Crystal & Space group & System & Theory & Remark & E_f [eV] \\
\hline
LaRhSi2 & P2_1/m & V_La⁰, 32-atom cell, from the pure elements & HSE06 & doubtful: it includes the strain energy of another functional's geometry & 4.10 \\
Ti3Ta3C4Si2 & P-3m1 & V_Si⁰, 48-atom cell, from the pure elements & PBEsol & - & 2.16 \\